DFT results

Within DFT-PBEsol, NiCu$_3$Al$_3$ in Cm (-0.75% uniaxial strain parallel to [010]) is found to have a distance from Ni to its farthest first-shell neighbor of 3.075 Å and a ⟨ε$_⊥$⟩ of 0.418 %. Within DFT-r2SCAN, Y2InN3 in P-3m1 (at 10 GPa) (remark: without LO-TO splitting) is found to have a top zone-centre optical mode of 611 cm^-1. Mo$_{10}$Ge$_3$Si$_3$ in Fmm2 was studied in DFT-PBE, where its a-axis lattice constant equals 4.942 Å, its cell length b equals 13.86 Å, its c-axis lattice parameter equals 13.82 Å, its mass per unit volume equals 8.853 g/cm^3, its average nearest-neighbor distance equals 2.537 Å and its shortest Ge–neighbor distance in the first coordination shell equals 2.566 Å. CoNiIn$_2$ in P4/mmm ((001)-plane biaxial strain: -2.4%) was studied in DFT-PBEsol, where its V/N equals 14.6 Å^3/atom. Within MACE-MPA-0+D3(BJ) (machine-learned potential), InAl2As2Sb in Cm is found to have a lowest zone-center optical phonon frequency (negative if imaginary) of 58.20 cm^-1. CdHgZnS$_3$ in P3m1 ((0001)-plane biaxial strain: +2%) was studied in GW (G0W0@PBE), where its calculated band-gap energy equals 0.89 eV. Within PET-OMAD-S (machine-learned potential), GeSi$_2$N$_4$ in Pm is found to have a V/N of 11.1 Å^3/atom. NbMoN$_2$ in P$\bar{3}$m1 (at 5 GPa) was studied in DFT-r2SCAN, where its V/N equals 10.3 Å^3/atom.